DFT results

With r2SCAN meta-GGA, we obtain for a P atom occupying a Se lattice site (site 1 of 8) in TlSbSe2 (#1) (1 in 16) a substitution energy of 1.72 eV. Calculations on a Pt atom occupying an In lattice site in monoclinic indium orthoniobate (1 in 8) with MS1 (remark: doubtful: it includes the strain energy of another functional's geometry) yield a substitution energy of 4.71 eV. With r2SCAN+rVV10, we obtain for an In atom occupying a Zn lattice site in YSc2Pd4Zn (#166) (1 in 4) a substitution energy of -0.26 eV. Calculations on a Sn atom occupying a Bi lattice site (next to 6 Te) in GeBi4STe6 (#164) (1 in 12) with vdW-DF3-opt1 (remark: doubtful: it includes the strain energy of another functional's geometry) yield a substitution energy of 0.12 eV. Calculations on a Ge atom occupying a Sb lattice site (site 3 of 3) in Ga6AlAsSb6 (#44) (1 in 12) with GGA-PBEsol (remark: doubtful) yield a substitution energy of 0.48 eV. With GGA-PBEsol, we obtain for a Ni atom occupying an Au lattice site in AuCu5Zn2 (#55) (1 in 4) a substitution energy of 0.07 eV. With r2SCAN+rVV10, we obtain for a Co atom occupying a Ni lattice site (next to 3 Ge, 3 Ni, 1 Pt and 3 Si) in Pt3Ni5Ge3Si5 (#8) (1 in 10) (remark: doubtful: it includes the strain energy of another functional's geometry) a substitution energy of 0.02 eV. With DFT-LDA, we obtain for a Bi atom occupying a Zn lattice site in Sr2ZnS3 (#62) (1 in 8) (remark: doubtful: it includes the strain energy of another functional's geometry) a substitution energy of 3.76 eV.